First-principles data

Formula; Space group; System; Method; Result
C49 ZrSi2; -; (001) slab, thickness t = 3.7 Å; PBE; "average nearest-neighbor distance ⟨dNN⟩ 2.492 angstrom; slab thickness between the outermost nuclei 2.111 angstrom; shortest interatomic contact 2.351 angstrom"
WMoSi4; C2/m, No. 12; (100) slab, thickness t = 3.9 Å; LDA; "average nearest-neighbor distance ⟨dNN⟩ 2.480 angstrom; slab thickness between the outermost nuclei 2.439 angstrom; shortest interatomic contact 2.439 angstrom"
W; Im-3m; (110) surface, 9.0 Å film; PBE; DOS within ~0.2 eV of EF 0.728 states/eV per atom
Ga4Al2P3SbAs2; Cm, No. 8; -; MACE-MPA-0 (machine-learned potential); "G_VRH 35.96 GPa; VRH Young's modulus 92.89 GPa; frequency of the highest optical mode at Γ in the computed cell 388.1 cm^-1; alloy formation enthalpy from the Cm parent compounds Ga4Al2P3As3 and Ga4Al2P3Sb3 2.428 meV/atom; ν_VRH 0.292; Vickers hardness (empirical model) 5.430 GPa"